DFT results

crystal  case  functional  remark  result
freestanding (100)-oriented nonpolar Pbcn HfO₂ thin film with a thickness of 6 cation layers  hkl in the 4.9 × 5.7 × 5.2 Å cell setting, NH-for-O substitution at 1 per 30 Å² on each face  PBEsol on r²SCAN+rVV10 geometries  not checked against measurements; it may have no barrier to the lower form; only metastable  surface formation energy (mean of both faces, relative to the crystal and free NH3 and H2O at 0 K) 2.57 J m⁻²; energy with respect to the bulk monoclinic (P21/c) phase and isolated NH₃ and H₂O molecules at 0 K 928.7 meV per cation; ΔE per O → NH substitution vs. the bare slab (NH₃ in, H₂O out, negative if favorable) 1.193 eV
freestanding (100)-oriented nonpolar Pbcn Hf₀.₅Zr₀.₅O₂ thin film with a thickness of 6 cation layers  indexing cell 4.9 × 5.7 × 5.2 Å, alternate-plane Hf/Zr order, substitution per face: 1 × (2 F for one O) per 30 Å²  r²SCAN+rVV10  not checked against measurements  surface formation energy (mean of both faces, relative to the crystal and free HF and H2O at 0 K) 0.61 J m⁻²; energy with respect to the bulk monoclinic (P21/c) phase and isolated HF and H₂O molecules at 0 K 321.6 meV per cation; energy of the parent bulk crystal relative to the bulk monoclinic (P21/c) phase 131.9 meV per cation; unsigned vacuum potential jump ΔV_vac between opposite faces 0.00 eV
isolated slab with 2 metal-atom layers built from bulk antipolar Pbca ZrO₂ in the (100) orientation  hkl relative to a 10.1 Å × 5.3 Å × 5.1 Å cell, unpassivated  PBEsol on r²SCAN+rVV10 geometries  not checked against measurements; it may have no barrier to the lower form; only metastable  surface formation energy (mean of both faces) 1.57 J m⁻²; E − E(bulk monoclinic P21/c) 1351.5 meV per cation; unsigned vacuum potential jump ΔV_vac between opposite faces 0.00 eV